Computed values

SnSi₅ (space group Imm2, No. 44), (001) biaxial strain, ε = -1%; PET-OMAD-S (machine-learned potential); lowest optical phonon frequency at Γ (imaginary shown as negative) 78.91 cm^-1
Si₂GeSn (space group P3m1, No. 156), at 2 GPa; GFN1-xTB (tight binding); lowest optical phonon frequency at Γ (imaginary shown as negative) 35.19 cm^-1
MoZrN₂ (space group P6̄m2, No. 187); PBEsol; lowest optical phonon frequency at Γ (imaginary shown as negative) 177.0 cm^-1
In₂O (space group Pn3̄m, No. 224); PBE; lowest optical phonon frequency at Γ (imaginary shown as negative) -87.28 cm^-1
CdGe2Cl6 (space group P-3m1); rVV10; lowest optical phonon frequency at Γ (imaginary shown as negative) 21.28 cm^-1
Ti₃Hf (space group P4/mmm, No. 123); r2SCAN; lowest optical phonon frequency at Γ (imaginary shown as negative) 107.6 cm^-1
Al₂LuYO₆ (space group I4̄2m, No. 121); PET-OMat-S (machine-learned potential); lowest optical phonon frequency at Γ (imaginary shown as negative) -197.3 cm^-1
Hg₂Hf (space group Fd3̄m, No. 227); PET-OMat-S (machine-learned potential); lowest optical phonon frequency at Γ (imaginary shown as negative) -59.90 cm^-1